First-principles data

| formula | space group | method | result |
|---|---|---|---|
| SeSi | Cmc21 | r2SCAN+rVV10 | mean on site force constant (Si) 240 N/m; mean on site force constant (Se) 140 N/m |
| CrF6Mg | R-3 | r2SCAN+U | mean on site force constant (Mg) 169 N/m; mean on site force constant (Cr) 615 N/m; mean on site force constant (F) 145 N/m |